Calculated properties

With r2SCAN, we obtain for CoPd2Te2 (Ibam) a vibrational free energy at 50 K of 25 meV per atom, a vibrational free energy at 100 K of 19 meV per atom, a vibrational free energy at 200 K of -4 meV per atom, a vibrational free energy at 298 K of -39 meV per atom, a vibrational free energy at 600 K of -190 meV per atom and a vibrational free energy at 1000 K of -449 meV per atom.